Calculated properties

formula & space group & case & theory & remark & result \\
\hline
amorphous In-Ga-Zn oxide (In:Ga:Zn = 10:1:1) & - & In atom (bonded to 5 O; 2.89 Å from the defect) (the higher in coupling of 2 such) at interstitial H (charge -1; as H on metal; nearest metals In at 1.8 Å, Ga at 2.3 Å, In at 2.9 Å, In at 2.9 Å and In at 3.7 Å) & LAK on r2SCAN geometries & such values missed their lab check, which had only other elements; a learned potential made the glass; usually not the lowest form at this charge; the sign means little, as η is near 1 & C_Q (e²qQ/h) of ¹¹⁵In -208 MHz \\
*CH$_3$O → *HCHO + *H over Rh(100) & - & - & rev-vdW-DF2 & this method missed its lab check & activation energy from the adsorbed reactant 0.51 eV \\
the reaction Mo((CH3)3CN)2(N(CH3)2)2* → Mo((CH3)3CN)(N(CH3)2)2* + (CH3)3CN* on Si-terminated tetragonal MoSi2(112) precovered with 19.4 Mo per nm² & - & 1.65 nm² cell & optB88-vdW//rev-vdW-DF2 & the same calculation in rev-vdW-DF2 missed its lab check on clean surfaces' barriers; only an estimate, as no saddle converged & TS energy vs. gas-phase reactant -5.80 eV \\
the reaction CH3NH2* → CH3NH* + H* on Al-terminated NiAl(100) & - & - & harmonic transition-state theory on optB88-vdW//rev-vdW-DF2 & the same calculation in rev-vdW-DF2 missed its lab check on barriers & log10(k$_1$/s⁻¹), forward step, T = 200 °C 6.8; log10(k$_1$/s⁻¹), forward step, T = 300 °C 7.9; log10(k$_1$/s⁻¹), forward step, T = 400 °C 8.7; log10 of the site-normalized backward rate constant in s⁻¹ at unit coverages, 300 °C -1.5; common logarithm of the reaction probability per molecule striking the surface from the gas at 300 °C 0.0 \\
CuAu-I ordered In$_{0.5}$Ga$_{0.5}$As & P-4m2 & $\mathrm{Ta_{Ga}}$ center, In and Ga in alternate (001) planes (the real alloy is mostly random), charge +2, atom: Ga with 4 As at 2.46 to 2.56 Å, 4.2 Å from the defect & r2SCAN meta-GGA & - & ground-state Bader charge of Ga 0.68 e; Bader charge difference Δq of Ga (defective minus pristine crystal) 0.00 e \\
N in-diffusion at the Si-terminated (021) surface of C49-TiSi$_2$ & - & axes a < c < b, the most weakly bound atom of an adsorbed layer of 4.9 N atoms/nm² (4 per cell), with the others left on the surface, from its most stable site up to 2.37 Å deep to that 2.37 to 4.73 Å deep & rev-vdW-DF2 & not checked against measurements; the real surface would probably be partly covered by its own adatoms & overall classical barrier height (ZPE excluded) 2.66 eV; change in the energy barrier on including zero-point energy -0.02 eV; attempt frequency at 300 °C 6.1e+12 s⁻¹ \\
Rh(C$_2$H$_4$) adsorbed on the AlCl-precovered (5.9 nm⁻²), Al/Rh-terminated RhAl(110) surface & - & 1.01 nm² of surface per periodic cell & rev-vdW-DF2 & this method missed its lab check on clean surfaces; an adsorbed state may be short-lived & formation energy referenced to solid Rh and gas-phase CH$_4$ and H$_2$ 0.29 eV; adsorption energy penalty vs. the clean surface (positive = weaker binding) -1.71 eV \\
Mo(110)-(2×1) with 0.5 ML of O in threefold hollow sites & - & C atom (in C8H21N2Si; bonded to 3 H and C; one of 6 alike) of reacted SiH2(NHtBu)2 (split into C8H21N2Si (on O) and H (on Mo)), adsorbed at an areal density of 0.55/nm² & r2SCAN on r2SCAN+rVV10 geometries & other products may be lower & ground-state Bader charge of C 0.00 e; QTAIM charge of C in the presence of the core hole, including the hole's charge -1.13 e; Bader electrons gained by the adsorbate upon core-hole creation (overestimates the charge transfer) 0.23; initial-state C 1s CLS range over like atoms (max − min) 0.33 eV \\
cubic Y$_2$O$_3$ & - & $\mathrm{Co_{Y}}$ center, charge +2, spin 3, on the Y site with 6 O at a mean 2.28 Å, about C1 symmetry, nucleus: Co with 4 O at 1.83 to 1.85 Å, part of the defect and with the most spin & HSE06 hybrid DFT & not checked against measurements; a lower, rearranged state exists; the sign means little, as η is near 1 & C$_Q$(⁵⁹Co) 38.1 MHz; quadrupole asymmetry parameter 0.98 \\
silanol-terminated SiO$_2$(101) in the α-cristobalite structure, α$_{OH}$ = 4.9 OH/nm² (single silanols only) & - & reaction O-H* + Sb(NMe2)3 → O-Sb(NMe2)2* + HNMe2 (first ligand exchange), cell cross-section 1.63 nm² parallel to the surface & r2SCAN+rVV10 & - & ZPE shift of the forward reaction barrier, from the adsorbed state -0.07 eV; zero-point correction to E$_{TS}$, with the separated reactants as the zero of energy -0.07 eV; ΔE$_{ZPE}$ of adsorption, prior to reaction 0.01 eV; zero-point correction to ΔE$_{rxn}$, from the separated reactants to the separated products 0.01 eV \\
hydroxylated β-Ga$_2$O$_3$(010) at a terminal OH coverage of 5.8 nm⁻² and a bridging OH coverage of 5.8 nm⁻² & - & C atom (in C4H10GaO3; bonded to 2 H, O and C) of the adsorbed product of the step O-GaEt2* + O3 → O-GaEt(CH2CH2-OOOH)* (earlier: GaEt3 binds at O-H and loses Et as C2H6), adsorbed at an areal density of 0.73/nm² & HSE06 ΔSCF on r2SCAN+rVV10 geometries & not checked against measurements; the product may have lower forms & BE(C 1s) − BE(C 1s of C bonded to 3 H and C in gaseous GaEt3) 1.24 eV \\
MoP & P-6m2 & Pt on Mo's site, rich limits set by the pure elements or spontaneous vacancies, ignoring other compounds & PBEsol on r2SCAN geometries & not checked against measurements & heat of solution of bulk platinum at the Mo-rich limit 2.15 eV; heat of solution of bulk platinum at the P-rich limit 0.62 eV \\
atomistic model 2 of GeO$_2$ on the (001) surface of germanium & - & Ge dangling bond (backed by two O and one Ge) with added F (charge 0; 1.7 Å into the amorphous GeO2 from the interface; nearest its centre are F at 0.9 Å, Ge at 0.9 Å and O at 2.1 Å) in a stack & PBEsol on HSE06 geometries & atoms' shifts narrowly missed their lab check; one small model of the interface & defect-induced Ge 2p BE shift in the initial-state approximation (one atom, 0.9 Å from the defect center) 0.16 eV; initial-state O 1s BE shift due to the defect for the atom with the lower of 2 distinct values 2.1 Å from its center 0.06 eV; initial-state ΔBE(O 1s) due to the defect (single atom, higher ΔBE of 2 site types 2.1 Å from defect center) 0.13 eV; defect-induced Ge 2p BE shift in the initial-state approximation (one atom, 2.9 Å from the defect center) 0.15 eV; defect-induced O 1s BE shift in the initial-state approximation (one atom, 3.0 Å from the defect center) -0.11 eV; defect-induced Ge 2p BE shift in the initial-state approximation (one atom, 3.1 Å from the defect center) -0.01 eV \\
O vacancy in amorphous In2O3 (in cells of 150 atoms) & - & site average & HISS & a learned potential made the glass; not checked against measurements & lowest single-hop barrier, charge +2, vacancy moving 0.59 eV \\
the second transition state in the aqueous cleavage of the Si-C bond of Si(OSiH3)(OH)2-CH3 (a cluster model of a low-k organosilicate) by two HF & - & 3 further explicit waters, etchant at 1 mol/L, its parts already together, associative path; at this point: Si-C breaks and 2 H transfers & B3LYP-D4/C-PCM & - & Si–C_LG distance (LG: leaving group) 2.061 angstrom; magnitude of the imaginary frequency ν‡ 1049 cm⁻¹ \\
antiferrodistortive TiSrO$_3$ & - & $\mathrm{Rh_{Ti}}$ center, 0 charge state, S = 1/2, symmetry close to C1 & PBEsol on HSE06 geometries & some of the distortion may be the host's own & sum of O atomic spin populations 0.46 electrons; sum of Rh atomic spin populations 0.53 electrons; sum of Sr atomic spin populations 0.01 electrons; sum of Ti atomic spin populations 0.00 electrons \\
Ga-Zn-O in the amorphous phase (Ga:Zn at. ratio 2:1) & - & H atom (of a hydroxyl; nearest O at 0.971 and 2.38 Å; its O has Ga at 1.87 Å (which has 4 O), Ga at 2.03 Å (5 O)) at interstitial H (charge -1; as a hydroxyl; nearest metals Ga at 2.4 Å, Ga at 2.6 Å, Ga at 2.8 Å, Ga at 2.9 Å and Ga at 3.1 Å) & r2SCAN meta-GGA & such values missed their lab check, which had only other elements; a learned potential made the glass; metals trap two of the electrons & C_Q(²H) 0.280 MHz; η (EFG) 0.06 \\
reaction 3/2 ScCp2Cl(g) → Sc(s) + 1/2 ScCl3(g) + 15/2 C2H2(g) & - & - & r2SCAN+rVV10//rev-vdW-DF2 & this method missed its lab check, putting depositions too far uphill & reaction energy (electronic) 21.31 eV; Gibbs free energy of reaction at 200 °C and 1 bar partial pressure of each gas 15.27 eV; Gibbs free energy of reaction at 300 °C and 1 bar partial pressure of each gas 14.16 eV; Gibbs free energy of reaction at 400 °C and 1 bar partial pressure of each gas 13.04 eV \\
individual Al adatom at the Ru(0001) B-step with triangular microfacets & - & - & DFT (PBEsol) & the same calculation in r2SCAN+rVV10 missed its lab check on metal adatoms & adsorption energy of the adatom attached to the step from the lower terrace, free-atom reference (negative = bound) -5.266 eV \\
Ir(111) + 1/4 ML O (fcc hollows, 2×2) & - & band of the O-H stretch of weakly hydrogen-bonded OH bonded to two Ir (one mode per cell) at the reacting site after the step Ru(EtCp)2 → C14H17Ru* + H* (Ru(EtCp)2 dissociates at a C-H bond of an ethyl's CH3), cell covering 1.0 square nanometres & rev-vdW-DF2 & the product may have lower forms & mean internuclear distance r of the bonds taking part in the stretch 0.983 angstrom \\
m-ZrO$_2$ & - & $\mathrm{In_{Zr}}$ center, charge +1, spin 1, about C1 symmetry, nucleus: O with 3 Zr at 2.10 to 2.17 Å and 1 O at 2.32 Å, 5.07 Å from the atom with the most spin & HSE06 hybrid DFT & a lower, rearranged state exists & isotropic hyperfine parameter a for ¹⁷O -24.2 MHz; anisotropic ¹⁷O hyperfine coupling constant b (A∥ = a + 2b) -24.2 MHz; eQV_zz/h at the ¹⁷O nucleus -4.59 MHz; quadrupole asymmetry parameter 0.26; spin density integrated over the atom's Voronoi cell 0.297 electrons; spin-up minus spin-down s occupation in the atom's PAW sphere 0.008 electrons \\
wurtzite AlN & P63mc & Cr on Al's site, neutral, 3 unpaired electrons, averaged over directions & r2SCAN + T-matrix and Boltzmann transport & this method missed its lab check; leaves out scattering by the defect's spin or reorientation & lattice thermal conductivity at 300 K for a defect concentration of 1 × 10¹⁷ cm⁻³ 343 W m-1 K-1; lattice thermal conductivity κ$_L$ (300 K, 1e18 defects/cm³) 333 W m-1 K-1; lattice heat conductivity for 1 × 10¹⁹ defects per cubic centimeter at 300 K 274 W m-1 K-1; phonon thermal conductivity at 300 K and a defect density of 1 × 10²⁰ cm⁻³ 144 W m-1 K-1; κ$_L$ at 300 K with 1 × 10²¹ defects/cm³ 46.6 W m-1 K-1 \\
near-interface Ge vacancy in SiO$_2$/Si$_{0.5}$Ge$_{0.5}$(001) (Si$_{0.5}$Ge$_{0.5}$ pseudomorphic to Si) & - & in the Si$_{0.5}$Ge$_{0.5}$, 4.9 Å away from interface 2, site bonded to 2 germanium and 2 silicon atoms & HISS & one site in one model; not converged with the cell's size; the same calculation in HSE06 missed its lab check & trap energy E$_T$ − E$_V$ for the +1/0 transition, with respect to the Si$_{0.5}$Ge$_{0.5}$ valence band 0.03 eV; trap energy E$_T$ − E$_V$ for the 0/-1 transition, with respect to the Si$_{0.5}$Ge$_{0.5}$ valence band 0.35 eV \\
clean GaN(10-10) & - & etch step PF3(g) → F (on 1 Ga) + PF2 (on 1 Ga and 1 N), with the surface's Ga-N formed, and Ga-N parted (PF3 breaking its P-F bond), computational cell spanning 0.99 nm² in the surface plane & r2SCAN+rVV10 & the saddle covers only a later part of the step & ZPE correction to E$_{TS}$ (referenced to the separated reactants) 0.04 eV \\
α-Al$_2$O$_3$ & - & $\mathrm{C_{Al}}$-$\mathrm{V_{O}}$ pair, overall spin moment 1 μB when the defect charge is 0, 2 μB when it is -1 & r2SCAN + one-dimensional multiphonon theory with HSE06 coupling & it has rearranged away from the named sites; one charge is never the lowest (negative U); the same atoms are lower as another defect; a lower electronic state was found; the carrier changes its orbital on the way; one vibration describes it poorly; from an extrapolated curve; such values missed their lab check badly, and real capture can be far faster & σ$_n$ (direct multiphonon, 300 K, q = 0) 4.9e-14 cm² \\
rs-SrO (16-f.u. supercell, 4 Sr replaced with Be) & - & single quasirandom supercell with P1 symmetry at zero stress & DFT (PBEsol) & not checked against measurements & lowest non-acoustic phonon frequency at the gamma point (32-atom cell, LO-TO splitting omitted) 55 cm⁻¹; highest zone-centre optical phonon frequency in the 32-atom cell without LO-TO splitting 962 cm⁻¹ \\
reaction Cu(iPr-amd)* → Cu* + iPr-amd* on Al-terminated θ-CuAl2(001) precovered with 1.1 iPr-amd per nm² & - & 1.83 nm² cell, iPr-amd: N,N'-diisopropylacetamidinate & r2SCAN+rVV10//rev-vdW-DF2 & the same calculation in rev-vdW-DF2 missed its lab check on clean surfaces' barriers; the barrier may be too high, as the path starts above the reactants' lowest state; the saddle has no imaginary mode on a rigid slab; the surface itself rearranges; the layer rearranges into a higher form than its reference, and a lower one may exist & activation energy from the adsorbed reactant 1.18 eV; TS energy vs. gas-phase reactant -3.60 eV; change in apparent activation energy relative to the clean surface, both measured from the gas phase 0.34 eV \\
barium-doped tetragonal Hf$_{0.25}$Zr$_{0.75}$O$_2$ (space group P42/nmc) with Ba on 3.12% of its cation sites and compensating vacancies on 1.56% of its O sites & - & zero stress, one Zr$_{24}$Hf$_7$BaO$_{63}$ special quasirandom structure (SQS) & r2SCAN+rVV10 & not checked against measurements & min(a$_{pc}$, b$_{pc}$, c$_{pc}$) 5.104 angstrom; intermediate edge length of the pseudocubic cell 5.111 angstrom; pseudocubic long-axis length 5.192 angstrom \\
bond scission step Co(CH$_2$CHCH$_2$)(CO)$_3$* → Co(CH$_2$CHCH)(CO)$_3$* + H* on the Co/Si-terminated (100) facet of CoSi at an initial coverage of 5.1 I* per nm² & - & 1.56 nm² of surface per periodic cell & harmonic transition-state theory on RPBE//rev-vdW-DF2 & may be too fast, as any rise to the separated fragments isn't counted & log10 γ (reaction probability per gas-phase collision with the surface, no blocking by the layer, 300 °C) -42.1 \\
amorphous InGaZnO4 (cooled at 270 K/ps) & - & In atom (bonded to 6 O; 2.57 Å from the defect) at an O vacancy with one H 4.0 Å away (charge -1; as H on metal; the missing O was bonded to 2 In and 1 Ga; the metals nearest to the vacant site are Zn at 1.7 Å, In at 2.0 Å, In at 2.5 Å, Zn at 3.0 Å and Ga at 3.5 Å) & HSE06 on r2SCAN geometries & such values missed their lab check, which had only other elements; a learned potential made the glass; it may ionize in a larger cell; metals trap two of the electrons, and in HSE06 such forms are almost never as stable as charge +1; the sign means little, as η is near 1 & C_Q (e²qQ/h) of ¹¹⁵In -324 MHz \\
Br adsorbed on clean Si(111)-2×2 (adatom and rest-atom structure), 7.8 atoms/nm² & - & removal of one surface atom as SiBr(g), simulation cell with a 1.53 nm² cross-section parallel to the surface & r2SCAN+rVV10 & not checked against measurements; a rebuilt layer, which a real surface needn't reach; an upper bound & energy cost of removal at the easiest site found, with any ligands abstracted from the surface 4.56 eV \\
HF$_2$⁻-induced rupture of the Si–Si bond in the model silicon cluster SiH$_3$-SiH$_3$ in water & - & plus 2 explicit H2O, etchant conc. 1 M, proceeding associatively & DLPNO-CCSD(T)/CBS//B3LYP-D4 plus ωB97M-V/SMD solvation & this method missed its lab check & G$_{rel}$ of the reactant complex (RC) at 25 °C, with the infinitely separated reactants set to zero 31.2 kJ mol⁻¹; Gibbs energy of activation Δ‡G for TS1 measured from the isolated reactants (formation of the Si-F bond, 25 °C) 75.5 kJ mol⁻¹; Gibbs free energy of the first intermediate (adduct) relative to the separated reactants at 25 °C 69.6 kJ mol⁻¹; ΔG of the second intermediate vs. separated reactants (bond broken, new group bound to the center, 25 °C) 98.2 kJ mol⁻¹; free energy of TS3 with respect to the isolated reactants at 25 °C for Si–F bond formation with 3 hydrogen transfers 107.2 kJ mol⁻¹; relative free energy of the product complex (PC) at 25 °C, with the sum of the isolated reactants set to zero -78.9 kJ mol⁻¹ \\